Computed values

GaB4As5 (space group Imm2), (100) surface plane, 3.5-Å-thick slab | HISS | CBM depth below vacuum 3.79 eV
PdTi2Si2 (space group P4/mbm) | OFR2 | N(E) within ~0.4 eV of E_F 0.570 states/eV per atom
Al3Pd2PtZr3 (space group P-62m), (10-10) surface plane, 17.9-Å-thick slab | WC | WF 3.24 eV
V2TiC2 (space group R-3m), (11-20) surface plane, 8.8-Å-thick slab | r2SCAN+D3(BJ) | N(E) within ~0.2 eV of E_F 0.557 states/eV per atom
Zn7Se6Te (space group Imm2), neutral V_Se defect (site 3 of 3), 28-site supercell | HSE | theoretical largest gap near E_F 1.977 eV | theoretical energy of the lowest unoccupied state relative to the highest occupied state 1.977 eV
Ni3Ru5 (space group P-6m2), (11-20) surface plane, 6.6-Å-thick slab | GGA-PBEsol | WF 4.61 eV
Rh2AsSb (space group P21/c) | HSE | N(E) within ~0.4 eV of E_F 0.319 states/eV per atom
Al3Pt2Sr2 (space group C2/m), (100) surface plane, 9.7-Å-thick slab | GGA-PBEsol | N(E) within ~0.2 eV of E_F 0.570 states/eV per atom
Mg4Ca3Ge4 (space group C2/m), Zn_Ge defect (6-fold site), site fraction 1/12 | HSE | N(E) within ~0.4 eV of E_F 0.196 states/eV per atom
Sc5Co2 (space group C2/c), (001) surface, 15.8 Å film | GGA-PBEsol | N(E) within ~0.2 eV of E_F 1.107 states/eV per atom
CrRb2H5 (space group P4/mmm), neutral V_H defect (2-fold site), 32-site supercell | GGA-PBEsol (remark: not the ground state) | total spin moment per cell 13 Bohr magnetons | largest local spin magnetic moment μ_spin 2.476 Bohr magnetons
Y6AsP4Bi (space group C2/m) | r²SCAN | E_f -1.71 eV per atom